LDA (VWN) run on LaOH (F-43m) finished: hole effective mass m_h* harmonically averaged over directions = 1.366 mₑ
DFT-r2SCAN run on beta-bismuth niobate, (010) plane strained biaxially by +0.5% finished: hole effective mass m_h* harmonically averaged over directions = 1.400 mₑ, strain energy = 0.245 meV per atom, mean biaxial stress (tension positive) = 0.900 GPa
PBEsol+D3 run on C12H14N4O6Zn (P-1) (remark: doubtful) finished: hole effective mass m_h* harmonically averaged over directions = 2.815 mₑ
HSE06+D3 run on C7H16F3NO3S (P-1), pressure: 2 GPa (remark: doubtful) finished: hole effective mass m_h* harmonically averaged over directions = 7.023 mₑ
DFT-r2SCAN run on Mg2Al3GaTe8 (C2) finished: hole effective mass m_h* harmonically averaged over directions = 0.747 mₑ
EV93 run on NaCaTlSn (F-43m) (remark: doubtful: the gap is so narrow that the bands may be inverted) finished: hole effective mass m_h* harmonically averaged over directions = 0.111 mₑ
GAM run on C10H18Br2N4O2Sn (P-1) finished: hole effective mass m_h* harmonically averaged over directions = 4.051 mₑ
DFT-r2SCAN run on CdZn5S6 (R3), under uniaxial strain of +4.5% in the [11-20] direction finished: hole effective mass m_h* harmonically averaged over directions = 0.485 mₑ, strain energy = 10.73 meV per atom, uniaxial normal stress (compression negative) = 3.862 GPa
HSE06+D3 run on alpha-tetrafluoromethane (C2/c) (remark: doubtful) finished: hole effective mass m_h* harmonically averaged over directions = 9.056 mₑ
DFT-r2SCAN run on Rb2PbTe2 (Ibam), (001) plane strained biaxially by +0.75% finished: hole effective mass m_h* harmonically averaged over directions = 1.658 mₑ, strain energy = 0.426 meV per atom, mean biaxial stress (tension positive) = 0.198 GPa
rVV10 run on XeF3 (P21/c) (remark: doubtful) finished: hole effective mass m_h* harmonically averaged over directions = 5.580 mₑ
non-SCC DFTB+LJ (tight binding) run on C15H10O2 (P-1), pressure: 3 GPa (remark: doubtful) finished: hole effective mass m_h* harmonically averaged over directions = 6.820 mₑ
r2SCAN+D3(BJ) run on C12H8AgN5O3 (C2), pressure: 6 GPa (remark: doubtful) finished: hole effective mass m_h* harmonically averaged over directions = 3.820 mₑ
DFT-PBEsol run on CaSn2O5 (C2/c) finished: hole effective mass m_h* harmonically averaged over directions = 2.151 mₑ
DFT-PBEsol run on Mg3P2O8 (Cmce), (001) plane strained biaxially by +1% (remark: doubtful) finished: hole effective mass m_h* harmonically averaged over directions = 2.812 mₑ
DFT-PBEsol run on SrCaZr2O6 (P4/mmm) (remark: doubtful) finished: hole effective mass m_h* harmonically averaged over directions = 1.244 mₑ
DFT-PBEsol run on BeZn4Se3Te2 (Imm2) finished: hole effective mass m_h* harmonically averaged over directions = 0.241 mₑ
EV93 run on K2CuAuI6 (I4/mmm) finished: hole effective mass m_h* harmonically averaged over directions = 0.296 mₑ, median optical transition energy = 1.229 eV
DFT (LDA) run on SrGeF (R-3m) finished: hole effective mass m_h* harmonically averaged over directions = 0.760 mₑ, arithmetic mean of the Voigt and Reuss shear moduli = 40.28 GPa, aggregate Young's modulus Y (VRH) = 101.1 GPa, ν_H = 0.255, isotropic aggregate V_P = 4.940 km s⁻¹
DFT-PBEsol run on CaPbTe2 (P4/mmm) finished: hole effective mass m_h* harmonically averaged over directions = 0.120 mₑ, arithmetic mean of the Voigt and Reuss shear moduli = 24.07 GPa, aggregate Young's modulus Y (VRH) = 60.78 GPa, second-order elastic constant C11 = 76.63 GPa, second-order elastic constant C12 = 43.93 GPa
DFT (LDA) run on ordered GeSe0.5Te0.5, two-dimensional (2D) nanosheet, uniaxially strained by +3% along a shortest lattice vector, transverse dimensions unchanged (remark: doubtful) finished: hole effective mass m_h* harmonically averaged over directions = 0.177 mₑ
r2SCAN+D3(BJ) run on C6F4I2 (P21/c), +2% biaxial strain in the (001) plane, other dimensions held finished: hole effective mass m_h* harmonically averaged over directions = 1.934 mₑ
DFT-r2SCAN run on Hf3SiO8 (I-42m) finished: hole effective mass m_h* harmonically averaged over directions = 2.243 mₑ
LMBJ run on Pb2BiNbO6 (C2/m) finished: hole effective mass m_h* harmonically averaged over directions = 0.526 mₑ
DFT-PBEsol run on Cs3InF4 (R3m) finished: hole effective mass m_h* harmonically averaged over directions = 3.347 mₑ
DFT-PBEsol run on ordered AlP0.5As0.5 (Pmn2_1), +2.4% strain along the [010] axis, no transverse cell relaxation finished: hole effective mass m_h* harmonically averaged over directions = 0.355 mₑ, strain energy = 5.198 meV per atom, uniaxial normal stress (compression negative) = 3.233 GPa
vdW-DF run on InScB2N4 (P3m1) finished: hole effective mass m_h* harmonically averaged over directions = 0.646 mₑ
rVV10 run on CaB2Se4 (I4/m) finished: hole effective mass m_h* harmonically averaged over directions = 0.783 mₑ
TASK run on Mg2In2O5 (P6_3/mmc) (remark: doubtful) finished: hole effective mass m_h* harmonically averaged over directions = 3.910 mₑ
r2SCAN+D3(BJ)-ATM run on C2H6S2 (P2_12_12_1), [100]–[010] shear strain: +4.5% finished: hole effective mass m_h* harmonically averaged over directions = 3.743 mₑ
HSE06+D3 run on CAsF5N2OTe2 (P2_1/c) (remark: doubtful) finished: hole effective mass m_h* harmonically averaged over directions = 3.779 mₑ
SG4 run on Na3AuS2 (R32), keeping the Ag3AuS2 lattice finished: hole effective mass m_h* harmonically averaged over directions = 1.280 mₑ